When ordered W0.5Mo0.5Si2N4 in P-6m2 is calculated with r2SCAN+rVV10, the calculated energy gap is 1.7 eV. When W5Ge3 in I4/mcm is calculated with DFT-r2SCAN, the total magnetic moment per atom is 0.0 μ_B/atom. We ran DFT-HSE06 on PbMg2As2 in P-3m1 and found that its calculated energy gap is 0.9 eV. We ran r2SCAN+rVV10 on Ba3PCl3 in Pm-3m and found that its total magnetic moment per atom is 0.0 μ_B/atom.